{"formula": "zinc germanium nitride", "sg": "P-6m2", "xc": "PET-OMat-S (machine-learned potential)", "remark": "doubtful: it includes the strain energy of another functional's geometry", "formation enthalpy [eV atom⁻¹]": 0.66}
{"formula": "YLuSi2O7", "sg": "C2", "xc": "DFT-PBE", "remark": "doubtful: it includes the strain energy of another functional's geometry", "formation enthalpy [eV atom⁻¹]": -3.16}
{"formula": "GeSi7C8", "sg": "P3m1", "xc": "DFT-r2SCAN", "formation enthalpy [eV atom⁻¹]": -0.27}
{"formula": "SrBiCuS3", "sg": "Cmcm", "xc": "SevenNet-l3i5 (machine-learned potential)", "formation enthalpy [eV atom⁻¹]": -0.91}
{"formula": "B2 TiPd", "xc": "AM05", "formation enthalpy [eV atom⁻¹]": -0.46}
{"formula": "Si2CGe", "sg": "Cm", "xc": "DFT-PBEsol", "formation enthalpy [eV atom⁻¹]": 0.18}
{"formula": "Na3Mn2F7", "sg": "I4/mmm", "xc": "PBE+U", "formation enthalpy [eV atom⁻¹]": -2.89}
{"formula": "TiCrN2", "sg": "Pmm2", "xc": "SevenNet-l3i5 (machine-learned potential)", "formation enthalpy [eV atom⁻¹]": -1.02}
{"formula": "ZrTiCl8", "sg": "P2", "xc": "DFT (LDA)", "remark": "doubtful: it includes the strain energy of another functional's geometry", "formation enthalpy [eV atom⁻¹]": -1.90}
{"formula": "NiAgCu4", "sg": "Pm", "xc": "DFT (LDA)", "remark": "doubtful: it includes the strain energy of another functional's geometry", "formation enthalpy [eV atom⁻¹]": 0.08}
{"formula": "GeSiO4", "sg": "F-43m", "xc": "LAK", "remark": "doubtful: it includes the strain energy of another functional's geometry", "formation enthalpy [eV atom⁻¹]": -2.38}
{"formula": "Y5Ni2Sb", "sg": "I4/mcm", "xc": "DFT-PBE", "formation enthalpy [eV atom⁻¹]": -0.55}